Calculated properties

compound & space group & method & computed minimum vertical gap between the valence and conduction bands [eV] \\
\hline
magnesium zinc nitride (Mg₈ZnN₆) & P6₃/mcm, no. 193 & r2SCAN meta-GGA & 1.53 \\